DFT results

compound & functional & result \\
\hline
Hg knocked out of InAs at −2% strain & PBEsol Born-Oppenheimer dynamics & atomic displacement threshold energy (Ed) 4.73 eV \\
Sn recoil in GaAs under −1.1% strain & PBEsol Born-Oppenheimer dynamics & atomic displacement threshold energy (Ed) 10.7 eV \\
Hg recoil in AlP under −1.6% strain & VASP (LDA) & atomic displacement threshold energy (Ed) 10.5 eV; critical electron energy for knock-on displacement 605 keV; E_f(FP) 5.19 eV; pair relaxation volume ΔV_rel -7.20 Å^3 \\
Tl recoil in GaP under +2% strain & VASP (LDA) & atomic displacement threshold energy (Ed) 12.8 eV; critical electron energy for knock-on displacement 704 keV; E_f(FP) 6.22 eV; pair relaxation volume ΔV_rel 1.13 Å^3 \\
Ga recoil in GaAs under −1% strain & PBEsol Born-Oppenheimer dynamics & atomic displacement threshold energy (Ed) 7.41 eV \\
In recoil in InAs under −2.3% strain & PBEsol Born-Oppenheimer dynamics & atomic displacement threshold energy (Ed) 8.18 eV \\
Cd primary knock-on atom in GaAs & VASP (LDA) & atomic displacement threshold energy (Ed) 8.06 eV; critical electron energy for knock-on displacement 315 keV; E_f(FP) 3.46 eV; energy barrier for return 0.323 eV \\
Tl recoil in GaSb under −1.2% strain & PBEsol Born-Oppenheimer dynamics & atomic displacement threshold energy (Ed) 7.42 eV \\
Sn knocked out of Ge & VASP (LDA) & atomic displacement threshold energy (Ed) 11.1 eV; critical electron energy for knock-on displacement 425 keV; E_f(FP) 4.65 eV; energy barrier for return 0.947 eV \\
Hg recoil in GaSb under −1% strain & PBEsol Born-Oppenheimer dynamics & atomic displacement threshold energy (Ed) 4.52 eV \\